DFT results

Compound; Space group; System; Functional; Remark; Result
CrIr6Ti; P-6m2, No. 187; neutral Cr-on-Ir antisite (CrIr) (site 1 of 2), 24-atom supercell; r2SCAN+rVV10; doubtful: the cells may be in different spin or electronic states, so their differences needn't come from the stated change; "average DOS within approximately ±0.4 eV of the Fermi level 0.644 states/eV per atom; total spin moment ms of the cell 4.722 μB"
BaRh6Si4; P-6m2, No. 187; -; HSE06; -; average DOS within approximately ±0.4 eV of the Fermi level 0.253 states/eV per atom
Mg3Ga; Cmcm; -; r2SCAN; -; average DOS within approximately ±0.4 eV of the Fermi level 0.292 states/eV per atom
LaLiSn2; Cmcm, No. 63; Lu dopant on a La site (LuLa), 25% Lu doping; r2SCAN; doubtful: the cells may differ in a second way, such as a distortion that only some of them made, so their differences needn't come from the stated change; average DOS within approximately ±0.4 eV of the Fermi level 0.260 states/eV per atom
Cu3FeS4; I-42m, No. 121; Sb dopant on a Fe site (SbFe), substituted fraction x = 1/4; r2SCAN; -; "average DOS within approximately ±0.4 eV of the Fermi level 0.494 states/eV per atom; spin polarization around the Fermi energy 38.63 %; total spin moment ms of the cell 9.108 μB; largest local spin magnetic moment μ_spin 3.412 μB"
Pd3Sn; I4/mmm, No. 139; neutral Sn-on-Pd antisite (SnPd) (site 2 of 2), 32-atom supercell; HSE12s; -; average DOS within approximately ±0.4 eV of the Fermi level 0.326 states/eV per atom
CaCu2P2; I4/mmm, No. 139; -; HSE06; -; average DOS within approximately ±0.4 eV of the Fermi level 0.175 states/eV per atom
Nb2O8TiV; Imm2, No. 44; -; mBEEF; -; "average DOS within approximately ±0.4 eV of the Fermi level 0.331 states/eV per atom; spin polarization around the Fermi energy 75.59 %; largest local spin magnetic moment μ_spin 2.226 μB"
Au2BiCu2Sn; I4mm, No. 107; Ag dopant on an Au site (AgAu) (next to 1 Au, 4 Bi, 4 Cu and 1 Sn), substituted fraction x = 1/10; HSE06; -; average DOS within approximately ±0.4 eV of the Fermi level 0.295 states/eV per atom
Ti2Cu3Al3; Pmmm; neutral Al vacancy (site 2 of 3), 32-atom cell; PBEsol; -; average DOS within approximately ±0.4 eV of the Fermi level 0.739 states/eV per atom
CoCu; R3m; Au substituting for Cu (site 4 of 4), 6.25% Au; PBEsol; -; "average DOS within approximately ±0.4 eV of the Fermi level 0.858 states/eV per atom; spin polarization around the Fermi energy -57.50 %; total spin moment ms of the cell 25.42 μB; largest local spin magnetic moment μ_spin 1.666 μB"
Se10Sn2TaTi2; P3m1, No. 156; As dopant on a Se site (AsSe) (site 9 of 10), substituted fraction x = 1/30; optB88-vdW; -; average DOS within approximately ±0.4 eV of the Fermi level 0.391 states/eV per atom